compound  space group  theory  remark  enthalpy of mixing ΔH$_{mix}$ from the Immm end members LaSe$_{2}$ and LaS$_{2}$ [meV/atom]
ordered LaSe$_{0.5}$S$_{1.5}$  Imm2, No. 44  DFT (LDA)  doubtful: it includes the strain energy of another functional's geometry  -17.91
ordered LaSe$_{1.5}$S$_{0.5}$  Imm2, No. 44  DFT (LDA)  doubtful: it includes the strain energy of another functional's geometry  28.36